Simulation summary

## monoclinic NiBi3O6 [P2_1/c, monoclinic]
r2SCAN+U+rVV10 results
average volume per atom: 13.5 A^3/atom